Computed values

formula	case	functional	remark	shear soliton width (Frenkel-Kontorova model) [nm]
antiparallel bilayer of Bi2SeTe2 sliding from AbCaB CbAcB to AbCaB AcBaC stacking	stacking written from the bottom layer up, anion sites capitalized	DFT (LDA)	the same calculation in r2SCAN+rVV10 missed its lab check	3.01
MoSSe bilayer undergoing AbA BcB → AbA CaC interlayer sliding, layers S-Mo-Se (lower) and Se-Mo-S (upper) counted from the bottom	strain: +2% biaxial, stacking order: bottom → top, anions: uppercase	DFT (LDA)	the same calculation in r2SCAN+rVV10 missed its lab check	3.37
WSSe bilayer undergoing AbA BcB → AbA CaC interlayer sliding, layers S-W-Se (lower) and Se-W-S (upper) counted from the bottom	strain: -4% biaxial, stacking order: bottom → top, anions: uppercase	DFT (LDA)	the same calculation in r2SCAN+rVV10 missed its lab check	5.02
a parallel bilayer of H-WTe2 sliding from AbA BcB to AbA CaC stacking	sites lettered from the bottom, anions in capitals	DFT (LDA)	the same calculation in r2SCAN+rVV10 missed its lab check	3.38